cubic perovskite RbUO3, at 300 K; r2SCAN+U; frequency at 50% cumulative lattice thermal conductivity 101 cm^-1; frequency at 90% cumulative lattice thermal conductivity 301 cm^-1
MgTi2O5 (Cmc2_1, No. 36); DFT (r2SCAN); 1D u_rms(Mg) at 0 K 0.050 Å; 1D u_rms(Ti) at 0 K 0.039 Å; 1D u_rms(O) at 0 K 0.056 Å
mixed-valence perovskite CsAuI3; r2SCAN + SOC (remark: The undoped crystal's own electrons and holes change the coefficient by 10 μV/K or more up to 10¹⁹ per cm³ at 600 K and up to 10¹⁹ at 900 K, and the second set's often at heavier doping and lower temperature too. Those values, of which some even have their sign reversed, hang on the gap, and on giving electrons and holes the same relaxation time. r2SCAN usually makes a gap too narrow. HSE06 gives these bands a gap of 0.73 eV); thermopower S (undoped, a direction, 300 K) -61 μV K⁻¹; thermopower S (undoped, a direction, 600 K) -65 μV K⁻¹; thermopower S (undoped, a direction, 900 K) -75 μV K⁻¹; Sc (undoped, 300 K) 891 μV K⁻¹; Sc (undoped, 600 K) 569 μV K⁻¹; Sc (undoped, 900 K) 429 μV K⁻¹
Li2MgSi (P-43m, No. 215); HSE06 + SOC; undoped electrical conductivity over relaxation time at 300 K 0.00059 ×10¹⁸ per Ω m s; undoped electrical conductivity over relaxation time at 600 K 0.17 ×10¹⁸ per Ω m s; undoped electrical conductivity over relaxation time at 900 K 1.4 ×10¹⁸ per Ω m s